Relaxed structures from a DFT study of interstitial Au in Ge4SeS3 (P-1)

They can include metastable forms and reference structures, such as a clean host or a free molecule. Learned potentials proposed many of the starting structures, and made any amorphous part.

A periodic cell (AuGe72S54Se18, charge +3), relaxed in r2SCAN+rVV10:
145
Lattice="6.8548 8.5378 -10.6638 6.9353 8.5062 10.6651 10.3842 -8.4173 -10.6642" pbc="T T T"
Ge 14.606 1.081 -17.439
Ge 14.306 -0.956 -14.612
Ge 16.488 1.81 -14.599
Ge 18.853 4.777 -14.614
Se 13.196 2.092 -14.395
Se 18.986 2.259 -14.395
Ge 13.252 4.522 -14.403
S 16.666 -0.622 -14.303
S 21.227 5.13 -14.331
S 15.571 4.759 -14.201
S 11.507 -3.427 -12.262
S 12.569 5.074 -12.254
S 13.766 -0.641 -12.237
S 10.279 2.236 -12.249
S 16.126 2.155 -12.187
S 18.422 5.107 -12.226
Ge 11.382 -1.022 -11.981
Ge 10.152 4.648 -11.975
Ge 12.492 7.516 -11.907
Ge 18.281 7.525 -11.898
Ge 13.759 1.752 -11.837
Ge 16.113 4.585 -11.734
Ge 9.332 -1.664 -9.539
Ge 10.541 -7.402 -9.449
Ge 12.901 -4.538 -9.362
Ge 15.073 -1.656 -9.408
Ge 11.693 1.125 -9.378
Ge 17.415 1.146 -9.377
Ge 8.138 3.958 -9.431
Ge 13.945 3.981 -9.396
Ge 19.701 4.035 -9.439
Ge 22.01 6.815 -9.392
Ge 10.479 6.772 -9.35
Ge 16.257 6.789 -9.344
S 10.513 -4.974 -9.133
S 9.284 0.712 -9.094
S 15.021 0.758 -9.069
S 11.574 3.539 -9.099
S 17.321 3.578 -9.133
S 13.874 6.397 -9.069
S 19.623 6.444 -9.072
S 10.383 9.196 -9.071
S 16.151 9.214 -9.112
S 21.943 9.235 -9.138
S 12.709 -2.119 -9.047
S 8.089 6.359 -9.043
S 7.669 -5.052 -7.098
Se 9.838 -2.164 -7.065
Ge 6.335 -1.559 -7.058
S 6.389 0.715 -7.087
S 12.164 0.708 -7.019
S 5.205 6.329 -7.019
S 11 6.341 -7.001
S 16.766 6.38 -7.01
Se 19.009 9.276 -6.968
Se 8.644 3.513 -6.929
Se 14.411 3.6 -6.93
Se 20.153 3.651 -6.945
Se 7.453 9.202 -6.941
Se 13.247 9.248 -6.925
Ge 10.051 -4.724 -6.8
Ge 8.793 1.018 -6.765
Ge 12.346 -1.681 -6.677
Ge 14.542 1.079 -6.698
Ge 5.342 3.936 -6.731
Ge 11.17 3.936 -6.728
Ge 16.921 3.977 -6.744
Ge 7.567 6.679 -6.688
Ge 13.366 6.72 -6.696
Ge 19.134 6.752 -6.703
Ge 9.973 9.593 -6.711
Ge 15.771 9.61 -6.733
Au 7.717 -2.497 -5.324
Ge 14.216 -1.009 -3.962
Ge 16.621 1.916 -3.974
Ge 13.085 4.681 -3.956
Ge 18.857 4.666 -3.964
Ge 9.635 7.563 -3.954
Ge 15.411 7.566 -3.975
Ge 14.246 13.22 -3.98
Ge 8.394 -0.407 -3.933
Ge 5.049 1.859 -3.935
Ge 10.889 1.992 -3.949
Ge 7.32 4.612 -3.936
Ge 11.859 10.328 -3.945
Ge 17.595 10.322 -3.937
Se 5.099 -0.651 -3.692
Se 16.711 -0.61 -3.731
Se 10.876 -0.54 -3.749
S 13.24 2.281 -3.655
S 18.999 2.261 -3.657
Se 4.041 4.958 -3.726
Se 9.796 5.039 -3.725
Se 15.578 5.053 -3.731
S 12.002 7.922 -3.68
S 17.775 7.938 -3.662
Se 14.373 10.698 -3.735
S 7.48 2.13 -3.615
S 16.616 13.593 -3.647
S 2.233 -0.654 -1.562
S 8.014 -0.629 -1.613
S 13.78 -0.582 -1.602
S 4.58 2.162 -1.579
S 10.365 2.236 -1.575
S 16.133 2.223 -1.609
S 6.918 4.964 -1.573
S 12.646 5.093 -1.592
S 9.15 7.872 -1.575
S 14.901 7.897 -1.615
S 11.453 10.72 -1.567
S 13.753 13.531 -1.617
Ge 2.176 1.77 -1.3
Ge 13.745 1.836 -1.304
Ge 16.08 4.636 -1.262
Ge 6.776 7.406 -1.294
Ge 12.514 7.511 -1.343
Ge 14.838 10.311 -1.269
Ge 11.364 13.146 -1.31
Ge 7.99 1.816 -1.203
Ge 4.537 4.572 -1.228
Ge 10.283 4.651 -1.233
Ge 9.074 10.29 -1.238
Ge 13.658 15.94 -1.241
Ge 10.399 6.852 1.12
Ge 12.714 9.693 1.137
Ge 11.672 1.104 1.215
Ge 14.009 3.875 1.238
Ge 5.902 1.103 1.271
Ge 8.241 3.934 1.326
S 13.885 6.369 1.477
S 12.689 12.066 1.547
S 5.868 3.521 1.634
S 11.651 3.534 1.598
S 8.087 6.35 1.597
S 10.361 9.253 1.567
S 2.977 3.464 3.661
S 8.826 3.492 3.678
Se 5.175 6.372 3.742
Se 10.943 6.395 3.674
S 7.527 9.186 3.659
Ge 5.339 3.846 3.994
Ge 11.185 3.833 3.958
Ge 7.662 6.792 3.972
Ge 9.891 9.556 3.957
Ge 9.542 7.464 6.751

A periodic cell (AuGe32S24Se8, charge +1), relaxed in r2SCAN+rVV10 with forces of up to 0.16 eV/Å left:
65
Lattice="2.3529 -11.3034 -0.0003 -11.5463 -0.0593 -0.0006 -3.515 2.8268 -10.6645" pbc="T T T"
Ge -4.631 -4.583 -9.582
Ge -2.334 -1.631 -9.617
Ge -1.02 -7.563 -9.416
Ge -6.862 -7.441 -9.422
Ge -10.149 -4.673 -9.368
Ge -8.027 -1.764 -9.399
Ge -11.511 1.017 -9.357
Ge -5.716 1.007 -9.317
S -12.59 -5.142 -9.244
S -9.231 -7.874 -9.068
S -3.413 -7.892 -9.101
S -6.977 -5.017 -9.11
S -10.375 -2.261 -9.099
S -4.683 -2.167 -9.114
S -13.922 0.692 -9.072
S -8.108 0.641 -9.042
S -4.021 -5.022 -7.252
Ge -1.74 -4.566 -7.141
Se -1.781 -2.094 -7.15
S -9.746 -5.056 -6.992
S -10.968 0.582 -7.009
S -5.199 0.634 -6.961
Se -6.34 -7.791 -6.928
Se -0.58 -7.755 -6.892
Se -7.549 -2.144 -6.912
Ge -3.82 -7.408 -6.758
Ge -9.592 -7.462 -6.692
Ge -7.371 -4.675 -6.719
Ge -10.817 -1.825 -6.742
Ge -5.05 -1.761 -6.671
Ge -8.595 0.979 -6.678
Ge -2.818 1.009 -6.667
Au -1.857 -4.277 -4.778
Ge -9.913 -9.577 -3.953
Ge -4.133 -9.502 -3.973
Ge -7.662 -6.792 -3.95
Ge -1.829 -6.783 -3.92
Ge -11.008 -3.986 -3.858
Ge -8.905 -1.137 -3.934
Ge -5.485 -3.831 -3.826
Ge -3.19 -0.99 -3.822
S -7.53 -9.196 -3.661
S -1.74 -9.225 -3.654
Se -10.855 -6.496 -3.685
Se -5.155 -6.341 -3.727
Se -12.189 -0.805 -3.724
Se -6.394 -0.725 -3.722
S -8.663 -3.545 -3.612
S -3.193 -3.326 -3.177
S -4.613 -9.17 -1.604
S 1.157 -9.199 -1.577
S -8.031 -6.374 -1.567
S -9.285 -0.703 -1.576
S -2.269 -6.371 -1.538
S -5.9 -3.476 -1.476
S 0.024 -3.503 -1.503
S -3.559 -0.597 -1.48
Ge -7.007 -9.578 -1.314
Ge -1.26 -9.497 -1.281
Ge -10.386 -6.856 -1.207
Ge -4.667 -6.76 -1.24
Ge -8.243 -3.959 -1.228
Ge -11.658 -1.128 -1.241
Ge -5.957 -1.037 -1.2
Ge -2.279 -4.024 -0.839

A periodic cell (AuGe72S54Se18, charge +1), relaxed in r2SCAN+rVV10:
145
Lattice="6.8548 8.5378 -10.6638 6.9353 8.5062 10.6651 10.3842 -8.4173 -10.6642" pbc="T T T"
Ge 14.559 1.186 -17.378
Ge 14.258 -0.881 -14.668
Ge 16.508 1.891 -14.63
Ge 13.074 4.752 -14.646
Se 14.378 -3.415 -14.451
Ge 18.749 4.817 -14.517
S 16.628 -0.52 -14.362
Se 13.239 2.231 -14.424
Se 19.026 2.297 -14.394
S 15.442 5.12 -14.338
S 21.021 5.306 -13.822
S 11.457 -3.395 -12.291
S 13.745 -0.558 -12.297
S 16.082 2.29 -12.268
S 12.614 5.076 -12.262
S 10.375 2.22 -12.23
S 18.244 5.142 -12.185
Ge 11.35 -0.966 -11.995
Ge 15.881 4.71 -11.957
Ge 13.706 1.859 -11.934
Ge 10.245 4.644 -11.939
Ge 12.516 7.486 -11.935
Ge 18.212 7.585 -11.906
Ge 12.656 -4.422 -9.661
Ge 14.973 -1.503 -9.703
Ge 10.456 -7.322 -9.473
Ge 9.301 -1.68 -9.435
Ge 11.64 1.155 -9.379
Ge 17.401 1.203 -9.42
Ge 8.197 3.959 -9.409
Ge 13.888 4.028 -9.422
Ge 19.656 4.054 -9.426
Ge 10.476 6.751 -9.368
Ge 16.213 6.839 -9.363
Ge 21.99 6.876 -9.36
Ge 12.773 9.527 -9.428
S 10.328 -4.901 -9.162
S 12.621 -2.011 -9.198
S 14.991 0.874 -9.163
S 9.257 0.737 -9.074
S 11.522 3.578 -9.068
S 17.294 3.611 -9.092
S 8.091 6.377 -9.079
S 13.829 6.452 -9.057
S 19.611 6.462 -9.072
S 10.388 9.174 -9.145
S 16.115 9.261 -9.074
S 21.884 9.286 -9.088
Se 15.53 -1.971 -7.238
S 7.564 -4.95 -7.008
Se 9.794 -2.068 -6.951
S 6.394 0.694 -6.993
S 12.165 0.723 -7.026
S 5.219 6.35 -7.023
S 10.978 6.393 -6.996
S 16.751 6.413 -7.011
Se 7.456 9.25 -6.984
Se 8.619 3.582 -6.918
Se 14.387 3.621 -6.937
Se 13.196 9.296 -6.921
Se 18.985 9.302 -6.938
Ge 9.937 -4.593 -6.761
Ge 12.314 -1.689 -6.788
Ge 14.532 1.092 -6.767
Ge 9.956 9.672 -6.815
Ge 6.521 -1.71 -6.7
Ge 8.769 1.052 -6.698
Ge 5.34 3.957 -6.709
Ge 11.128 3.985 -6.696
Ge 16.891 4.011 -6.716
Ge 7.599 6.72 -6.72
Ge 13.346 6.761 -6.68
Ge 19.121 6.776 -6.702
Ge 15.712 9.666 -6.712
Au 11.912 12.724 -4.808
Ge 8.442 -1.022 -3.977
Ge 5.032 1.867 -3.996
Ge 10.807 1.899 -3.991
Ge 16.567 1.902 -3.976
Ge 7.272 4.638 -3.982
Ge 13.04 4.66 -3.968
Ge 18.802 4.682 -3.996
Ge 9.683 7.549 -3.982
Ge 15.415 7.563 -3.963
Ge 17.66 10.341 -3.953
Ge 11.98 10.244 -3.868
Ge 14.169 -0.9 -3.843
Se 5.172 -0.66 -3.754
Se 15.55 5.032 -3.759
Ge 14.321 13.13 -3.846
Se 10.95 -0.627 -3.749
Se 16.699 -0.637 -3.732
S 7.405 2.23 -3.682
S 13.174 2.254 -3.679
S 18.942 2.278 -3.695
Se 9.78 5.025 -3.749
S 17.789 7.935 -3.69
S 12.065 7.822 -3.641
Se 14.49 10.612 -3.649
S 16.677 13.564 -3.645
S 2.27 -0.653 -1.606
S 8.034 -0.608 -1.611
S 4.535 2.196 -1.636
S 10.315 2.209 -1.618
S 16.077 2.238 -1.611
S 12.647 5.026 -1.585
S 6.857 5.052 -1.625
S 14.963 7.828 -1.572
S 9.163 7.862 -1.621
S 13.748 -0.481 -1.516
S 11.527 10.627 -1.507
S 13.857 13.504 -1.494
Ge 2.157 1.774 -1.346
Ge 7.927 1.813 -1.336
Ge 13.669 1.927 -1.303
Ge 4.476 4.616 -1.313
Ge 10.269 4.62 -1.266
Ge 16.019 4.653 -1.271
Ge 12.568 7.44 -1.276
Ge 6.77 7.47 -1.349
Ge 14.953 10.234 -1.164
Ge 9.116 10.265 -1.248
Ge 13.7 15.942 -1.245
Ge 11.571 12.968 -0.827
Ge 11.638 1.165 1.246
Ge 10.513 6.789 1.226
Ge 8.338 3.922 1.289
Ge 13.962 3.976 1.298
Ge 12.83 9.565 1.308
S 5.898 3.469 1.395
S 8.139 6.334 1.519
S 11.569 3.575 1.604
S 13.86 6.392 1.593
S 10.433 9.203 1.576
S 12.744 12.004 1.582
S 2.875 3.521 3.335
Ge 5.144 3.987 3.477
S 7.545 9.153 3.603
S 8.707 3.533 3.665
Se 10.942 6.416 3.728
Se 9.781 12.057 3.706
Ge 7.664 6.751 3.861
Ge 9.916 9.519 3.933
Ge 11.085 3.893 3.976
Ge 9.605 7.43 6.699

A periodic cell (AuGe32S24Se8, charge +1), relaxed in r2SCAN+rVV10 with forces of up to 0.14 eV/Å left:
65
Lattice="2.3529 -11.3034 -0.0003 -11.5463 -0.0593 -0.0006 -3.515 2.8268 -10.6645" pbc="T T T"
Ge -5.809 1.154 -9.827
Ge -6.951 -7.339 -9.513
Ge -11.42 1.035 -9.46
Ge -1.096 -7.423 -9.419
Ge -10.286 -4.676 -9.351
Ge -4.485 -4.678 -9.383
Ge -13.668 -1.902 -9.447
Ge -7.982 -1.813 -9.437
S -4.519 -2.279 -9.181
S -13.745 0.538 -9.171
S -8.142 0.631 -9.224
S -9.297 -7.858 -9.103
S -3.49 -7.815 -9.12
S -12.684 -5.068 -9.061
S -6.919 -4.942 -9.107
S -10.351 -2.245 -9.096
S -4.901 0.453 -7.446
S -10.957 0.602 -7.058
Se -6.48 -7.698 -7.029
S -9.763 -5.038 -7.001
S -4.007 -4.979 -7.013
Se -7.449 -2.115 -6.952
Se -0.612 -7.827 -6.93
Se -1.687 -2.15 -6.929
Ge -8.68 1.127 -6.919
Ge -4.891 -1.886 -6.84
Ge -2.631 0.968 -6.815
Ge -9.646 -7.442 -6.708
Ge -3.944 -7.427 -6.729
Ge -1.618 -4.684 -6.689
Ge -7.375 -4.648 -6.727
Ge -10.712 -1.821 -6.736
Au -6.418 1.284 -5.91
Ge -7.701 -6.775 -3.975
Ge -11.036 -3.912 -3.988
Ge -5.275 -3.89 -4.004
Ge -3.039 -1.119 -3.987
Ge -9.927 -9.56 -3.933
Ge -1.917 -6.781 -3.915
Ge -8.81 -1.107 -3.93
Se -5.165 -6.432 -3.783
S -7.551 -9.177 -3.674
Se -10.948 -6.445 -3.732
S -8.664 -3.514 -3.661
S -2.892 -3.513 -3.703
Se -12.09 -0.788 -3.743
Ge -3.998 -9.588 -3.549
Se -6.3 -0.778 -3.532
S -1.707 -9.164 -3.429
S -8.055 -6.363 -1.599
S -2.323 -6.292 -1.572
S -5.722 -3.626 -1.602
S 0.019 -3.525 -1.624
S -9.259 -0.676 -1.569
S 1.232 -9.162 -1.543
S -3.402 -0.709 -1.545
S -4.697 -9.099 -1.42
Ge -2.375 -3.889 -1.35
Ge -7.138 -9.565 -1.302
Ge -4.719 -6.625 -1.256
Ge -8.128 -3.951 -1.314
Ge -11.602 -1.181 -1.262
Ge -10.422 -6.794 -1.237
Ge -1.117 -9.591 -1.093
Ge -5.758 -1.24 -1.064

A periodic cell (AuGe72S54Se18, charge +1), relaxed in r2SCAN+rVV10:
145
Lattice="6.8548 8.5378 -10.6638 6.9353 8.5062 10.6651 10.3842 -8.4173 -10.6642" pbc="T T T"
Se 17.823 0.838 -17.573
Ge 14.57 1.188 -17.333
Ge 14.26 -0.91 -14.629
Ge 16.488 1.855 -14.617
Ge 13.083 4.764 -14.606
Ge 18.844 4.77 -14.567
Se 14.392 -3.436 -14.392
Se 13.214 2.225 -14.382
S 16.628 -0.547 -14.322
S 15.454 5.126 -14.273
S 21.212 5.142 -14.311
S 13.764 -0.595 -12.261
S 10.253 2.276 -12.261
S 11.494 -3.42 -12.243
S 16.082 2.251 -12.241
S 18.391 4.987 -12.169
S 12.565 5.078 -12.248
Ge 11.384 -1.008 -11.976
Ge 10.168 4.712 -11.982
Ge 13.717 1.813 -11.914
Ge 15.981 4.659 -11.914
Ge 12.484 7.489 -11.897
Ge 18.411 7.365 -11.627
Ge 11.435 1.302 -9.821
Ge 8.024 4.064 -9.527
Ge 10.497 -7.32 -9.397
Ge 12.846 -4.595 -9.366
Ge 9.287 -1.664 -9.426
Ge 15.155 -1.711 -9.424
Ge 17.483 1.158 -9.373
Ge 13.874 4.017 -9.421
Ge 19.666 4.009 -9.399
Ge 10.42 6.841 -9.395
Ge 16.223 6.815 -9.323
Ge 22.021 6.839 -9.335
S 12.766 -2.187 -9.151
S 9.13 0.78 -9.2
S 11.464 3.643 -9.156
S 10.44 -4.904 -9.057
S 15.119 0.73 -9.138
S 17.287 3.578 -9.064
S 13.829 6.421 -9.053
S 8.021 6.468 -9.106
S 10.344 9.254 -9.085
S 19.628 6.425 -9.031
S 16.133 9.232 -9.046
S 21.915 9.268 -9.039
S 12.342 0.563 -7.488
S 7.574 -4.947 -6.974
S 6.316 0.72 -7.032
Se 8.488 3.687 -7.041
S 5.2 6.351 -6.978
S 16.745 6.389 -6.972
S 10.926 6.452 -7.03
Se 9.819 -2.031 -6.939
Ge 8.647 1.179 -6.869
Se 14.342 3.573 -6.936
Se 20.131 3.637 -6.908
Se 13.209 9.259 -6.923
Se 18.994 9.284 -6.882
Ge 12.35 -1.774 -6.823
Ge 14.613 1.055 -6.803
Ge 11.009 4.025 -6.794
Ge 9.948 -4.568 -6.692
Ge 6.537 -1.688 -6.705
Ge 5.327 3.945 -6.719
Ge 16.864 3.98 -6.701
Ge 7.573 6.723 -6.713
Ge 13.306 6.733 -6.692
Ge 19.114 6.75 -6.658
Ge 9.949 9.62 -6.703
Ge 15.717 9.648 -6.69
Au 10.991 1.514 -5.858
Ge 5.055 1.855 -3.972
Ge 7.281 4.616 -3.953
Ge 18.82 4.68 -3.951
Ge 9.646 7.518 -3.99
Ge 15.396 7.564 -3.957
Ge 11.862 10.302 -3.974
Ge 17.653 10.327 -3.97
Ge 14.225 13.235 -3.976
Ge 8.488 -1.009 -3.866
Ge 14.212 -0.982 -3.88
Ge 16.594 1.922 -3.916
Ge 13.04 4.611 -3.86
Se 14.372 10.704 -3.757
Se 5.2 -0.669 -3.734
Se 16.732 -0.602 -3.721
S 7.43 2.213 -3.666
S 18.965 2.279 -3.659
Se 9.797 4.982 -3.748
Se 15.537 5.035 -3.686
S 12.015 7.893 -3.679
S 17.776 7.934 -3.652
Se 8.608 10.658 -3.732
S 16.6 13.591 -3.678
Ge 11.004 1.759 -3.483
Se 11.005 -0.705 -3.427
S 13.272 2.223 -3.349
S 2.282 -0.647 -1.596
S 4.571 2.172 -1.602
S 6.88 5.024 -1.592
S 9.164 7.829 -1.613
S 14.898 7.904 -1.598
S 11.469 10.707 -1.6
S 13.737 13.548 -1.597
S 13.908 -0.659 -1.47
S 8.004 -0.595 -1.525
S 16.197 2.228 -1.512
S 12.61 5.11 -1.528
S 10.251 2.269 -1.397
Ge 2.179 1.769 -1.297
Ge 7.808 1.816 -1.291
Ge 6.78 7.446 -1.304
Ge 12.513 7.533 -1.308
Ge 14.801 10.322 -1.269
Ge 11.352 13.133 -1.295
Ge 4.503 4.583 -1.248
Ge 16.068 4.647 -1.198
Ge 10.227 4.749 -1.24
Ge 9.102 10.252 -1.247
Ge 13.693 15.967 -1.237
Ge 13.869 1.754 -1.015
Ge 5.867 1.128 1.259
Ge 11.659 1.132 1.307
Ge 8.206 3.936 1.325
Ge 13.98 3.97 1.339
Ge 10.467 6.803 1.265
Ge 12.733 9.651 1.252
S 5.819 3.54 1.611
S 11.602 3.553 1.628
S 8.096 6.357 1.604
S 13.864 6.397 1.598
S 10.372 9.213 1.596
S 12.603 12.072 1.554
S 2.958 3.489 3.674
S 8.731 3.518 3.672
Se 5.184 6.373 3.744
Se 10.968 6.409 3.746
S 7.544 9.165 3.673
Ge 5.325 3.846 3.983
Ge 11.103 3.881 3.987
Ge 7.691 6.767 3.972
Ge 9.909 9.534 3.984
Ge 9.62 7.458 6.697

A periodic cell (AuGe72S54Se18, charge +1), relaxed in r2SCAN+rVV10:
145
Lattice="6.8548 8.5378 -10.6638 6.9353 8.5062 10.6651 10.3842 -8.4173 -10.6642" pbc="T T T"
Ge 14.519 1.152 -17.407
Ge 14.268 -0.907 -14.628
Ge 16.471 1.882 -14.592
Ge 13.059 4.753 -14.592
Se 13.236 2.222 -14.396
S 16.64 -0.52 -14.32
Ge 19.119 4.576 -14.284
S 15.411 5.145 -14.253
S 11.492 -3.409 -12.258
S 13.777 -0.586 -12.26
S 10.334 2.231 -12.241
S 16.089 2.276 -12.225
S 12.582 5.069 -12.229
S 18.406 5.083 -12.155
Ge 11.383 -0.988 -11.99
Ge 13.708 1.829 -11.909
Ge 10.204 4.648 -11.94
Ge 15.956 4.673 -11.924
Ge 12.491 7.489 -11.88
Ge 18.329 7.545 -11.817
Ge 9.273 -1.662 -9.563
Ge 15.109 -1.628 -9.494
Ge 10.487 -7.358 -9.419
Ge 12.818 -4.559 -9.388
Ge 11.676 1.14 -9.39
Ge 17.467 1.163 -9.35
Ge 8.169 3.954 -9.401
Ge 13.917 4.016 -9.426
Ge 19.726 4.004 -9.372
Ge 10.462 6.765 -9.362
Ge 16.235 6.812 -9.345
Ge 22.032 6.823 -9.337
S 12.706 -2.111 -9.177
S 10.417 -4.926 -9.116
S 9.287 0.744 -9.093
S 15.076 0.784 -9.082
S 11.558 3.55 -9.087
S 17.351 3.576 -9.071
S 13.845 6.428 -9.056
S 10.36 9.183 -9.105
S 16.116 9.227 -9.082
S 21.905 9.24 -9.095
S 8.078 6.376 -9.05
S 19.647 6.423 -9.049
S 7.422 -5.014 -7.066
Se 9.454 -2.087 -7.039
S 6.453 0.644 -6.977
S 12.253 0.71 -7.032
S 5.235 6.328 -6.987
S 10.993 6.361 -7.003
S 16.774 6.399 -6.996
Ge 12.804 -1.61 -6.868
Se 8.646 3.559 -6.92
Se 14.424 3.648 -6.941
Se 7.456 9.24 -6.925
Se 13.202 9.271 -6.931
Se 18.961 9.273 -6.935
Ge 9.789 -4.692 -6.79
Ge 6.543 -1.769 -6.733
Ge 8.825 1.011 -6.711
Ge 14.609 1.152 -6.714
Ge 5.388 3.927 -6.7
Ge 11.145 3.958 -6.716
Ge 16.93 4.005 -6.71
Ge 7.6 6.711 -6.688
Ge 13.351 6.746 -6.689
Ge 19.136 6.759 -6.688
Ge 9.977 9.578 -6.744
Ge 15.71 9.651 -6.717
Au 11.17 -2.827 -5.388
Ge 5.061 1.856 -3.962
Ge 16.603 1.911 -3.961
Ge 7.285 4.621 -3.956
Ge 18.831 4.678 -3.954
Ge 9.68 7.518 -3.954
Ge 15.439 7.554 -3.968
Ge 8.395 -0.974 -3.857
Ge 14.233 -1.007 -3.892
Ge 10.811 1.939 -3.934
Ge 13.063 4.653 -3.95
Ge 11.913 10.284 -3.924
Ge 17.657 10.334 -3.948
Ge 14.273 13.199 -3.943
Se 5.185 -0.669 -3.713
S 13.195 2.247 -3.658
S 18.97 2.27 -3.655
Se 4.022 4.986 -3.729
Se 9.796 5.006 -3.728
Se 15.572 5.032 -3.734
S 12.045 7.882 -3.654
S 17.806 7.925 -3.676
Se 8.659 10.592 -3.665
Se 14.418 10.675 -3.724
Se 10.9 -0.563 -3.613
S 7.429 2.218 -3.644
S 16.63 13.575 -3.64
S 10.958 13.512 -3.53
S 2.273 -0.648 -1.577
S 13.824 -0.583 -1.552
S 4.562 2.183 -1.597
S 10.325 2.24 -1.572
S 16.113 2.236 -1.597
S 6.876 5.047 -1.589
S 12.652 5.057 -1.582
S 9.185 7.814 -1.578
S 14.949 7.878 -1.594
S 13.828 13.524 -1.558
S 8.009 -0.589 -1.523
S 11.545 10.655 -1.533
Ge 2.173 1.777 -1.302
Ge 7.931 1.842 -1.28
Ge 13.728 1.855 -1.303
Ge 4.505 4.599 -1.252
Ge 6.782 7.458 -1.3
Ge 12.56 7.475 -1.287
Ge 10.277 4.648 -1.224
Ge 16.059 4.65 -1.247
Ge 14.901 10.296 -1.23
Ge 13.706 15.951 -1.219
Ge 9.186 10.199 -1.132
Ge 11.493 13.064 -1.142
Ge 5.874 1.11 1.238
Ge 11.618 1.15 1.247
Ge 13.906 3.956 1.246
Ge 8.196 3.927 1.292
Ge 10.468 6.782 1.253
Ge 12.86 9.575 1.334
S 8.078 6.353 1.543
S 13.814 6.376 1.523
S 5.806 3.533 1.581
S 11.523 3.566 1.58
S 10.461 9.203 1.612
S 12.736 12.002 1.6
S 2.99 3.435 3.629
S 8.697 3.507 3.651
Se 5.182 6.383 3.715
Se 10.895 6.416 3.748
S 7.606 9.152 3.669
Se 9.811 12.051 3.774
Ge 5.337 3.834 3.938
Ge 7.758 6.755 3.905
Ge 11.056 3.895 3.96
Ge 9.968 9.528 3.982
Ge 9.618 7.441 6.728
Se 6.342 7.793 6.948

A periodic cell (AuGe32S24Se8, charge -1), relaxed in r2SCAN+rVV10 with forces of up to 0.15 eV/Å left:
65
Lattice="2.3529 -11.3034 -0.0003 -11.5463 -0.0593 -0.0006 -3.515 2.8268 -10.6645" pbc="T T T"
Ge -6.764 -7.5 -9.544
Ge -1.099 -7.355 -9.498
Ge -8.054 -1.783 -9.461
Ge -10.406 -4.602 -9.364
Ge -4.453 -4.614 -9.352
Ge -2.252 -1.74 -9.368
Ge -5.698 1.062 -9.422
Ge -11.4 1.011 -9.306
S -3.45 -7.819 -9.167
S -6.879 -5.061 -9.178
S -12.833 -4.993 -9.177
S -8.089 0.669 -9.155
S -9.154 -7.869 -9.121
S -4.634 -2.183 -9.097
S -10.457 -2.15 -9.122
S -13.812 0.62 -9.057
S -5.17 0.666 -7.066
Se -6.206 -7.883 -7.038
Se -0.643 -7.737 -7.016
Ge -7.661 -5.588 -7.026
S -4.029 -5.03 -7.03
S -10.199 -4.91 -7.046
Se -7.618 -1.991 -6.976
S -10.873 0.605 -6.971
Se -1.761 -2.123 -6.892
Ge -3.753 -7.421 -6.775
Ge -9.59 -7.326 -6.791
Ge -1.583 -4.676 -6.77
Ge -10.776 -1.826 -6.722
Ge -5.131 -1.746 -6.743
Ge -8.448 0.794 -6.746
Ge -2.818 1.074 -6.725
Au -7.58 -4.112 -5.144
Ge -9.847 -9.465 -4.01
Ge -4.143 -9.472 -3.997
Ge -1.917 -6.7 -3.998
Ge -7.654 -6.644 -4.007
Ge -5.257 -3.884 -4.009
Ge -3.086 -1.129 -3.975
Ge -11.26 -3.773 -3.894
Ge -8.958 -0.885 -3.862
Se -5.135 -6.385 -3.784
Se -10.957 -6.307 -3.774
S -7.495 -9.191 -3.653
S -1.751 -9.117 -3.73
Se -12.141 -0.694 -3.726
Se -6.401 -0.69 -3.747
S -2.792 -3.511 -3.632
S -8.911 -3.261 -3.371
S -4.606 -9.15 -1.623
S 1.157 -9.066 -1.646
S -8.066 -6.265 -1.624
S -2.297 -6.316 -1.599
S -5.789 -3.499 -1.61
S -3.501 -0.644 -1.618
S -0.066 -3.414 -1.513
S -9.292 -0.588 -1.509
Ge -1.241 -9.503 -1.379
Ge -7.028 -9.471 -1.306
Ge -10.453 -6.704 -1.289
Ge -4.67 -6.739 -1.271
Ge -2.437 -3.891 -1.265
Ge -5.873 -1.09 -1.267
Ge -0.133 -0.983 -1.213
Ge -8.106 -3.906 -1.061

A periodic cell (AuGe32S24Se8, charge +3), relaxed in r2SCAN+rVV10 with forces of up to 0.13 eV/Å left:
65
Lattice="2.3529 -11.3034 -0.0003 -11.5463 -0.0593 -0.0006 -3.515 2.8268 -10.6645" pbc="T T T"
Ge -5.776 1.115 -9.877
Ge -6.933 -7.366 -9.515
Ge -1.063 -7.419 -9.472
Ge -11.427 1.077 -9.453
Ge -10.258 -4.682 -9.361
Ge -4.443 -4.722 -9.367
Ge -13.619 -1.908 -9.435
Ge -7.914 -1.871 -9.429
S -3.466 -7.857 -9.157
S -4.455 -2.323 -9.153
S -8.053 0.584 -9.197
S -9.265 -7.86 -9.081
S -12.666 -5.07 -9.095
S -6.888 -4.989 -9.109
S -10.283 -2.249 -9.106
S -13.724 0.544 -9.128
S -4.924 0.464 -7.506
S -10.883 0.579 -7.102
Se -0.612 -7.816 -6.978
Se -6.42 -7.747 -7.032
S -3.94 -5.079 -6.971
S -9.758 -5.033 -7
Se -7.413 -2.139 -6.953
Se -1.638 -2.172 -6.937
Ge -8.582 1.081 -6.896
Ge -3.917 -7.483 -6.827
Ge -4.873 -1.879 -6.836
Ge -10.662 -1.84 -6.757
Ge -2.665 0.983 -6.78
Ge -9.664 -7.428 -6.653
Ge -7.369 -4.681 -6.714
Ge -1.531 -4.717 -6.71
Au -6.245 1.371 -5.814
Ge -5.256 -3.883 -4.056
Ge -9.97 -9.558 -3.956
Ge -7.721 -6.754 -3.969
Ge -11.043 -3.902 -4.019
Ge -3.102 -1.116 -3.984
Ge -1.946 -6.715 -3.91
Ge -8.884 -1.092 -3.94
Se -10.96 -6.439 -3.752
Se -5.178 -6.411 -3.773
S -7.599 -9.169 -3.672
S -8.681 -3.478 -3.655
S -2.895 -3.497 -3.695
Se -12.166 -0.781 -3.714
Ge -4.063 -9.566 -3.467
Se -6.4 -0.697 -3.476
S -1.806 -9.122 -3.425
S 1.166 -9.166 -1.572
S -8.068 -6.356 -1.6
S -2.34 -6.281 -1.568
S -5.734 -3.594 -1.627
S 0.012 -3.527 -1.637
S -9.328 -0.662 -1.593
S -3.478 -0.689 -1.535
S -4.813 -9.039 -1.425
Ge -2.364 -3.889 -1.35
Ge -7.247 -9.547 -1.311
Ge -4.755 -6.541 -1.252
Ge -8.128 -3.941 -1.303
Ge -11.632 -1.213 -1.259
Ge -10.445 -6.78 -1.249
Ge -1.171 -9.577 -1.09
Ge -5.777 -1.279 -0.984
